Calculations on a sheet of PbSnGe₆S₃Se₅ with DFT (r2SCAN) (remark: doubtful: it relaxed to a cell whose proportions differ from the given one's by over 8%) yield an electron affinity of 3.57 eV. With DFT (LDA), we obtain for a (110) film of boron nitride (slab thickness of about 9 Å) an electron affinity of 4.67 eV. With revPBE, we obtain for the (001) surface plane of BiNaO₂ (space group C2/c, #15) (4.8 Å thick film) an electron affinity of 2.19 eV. Calculations on a sheet of tetragonal LaOBiS₂ (2-layer) with DFT (r2SCAN) yield an electron affinity of 4.46 eV.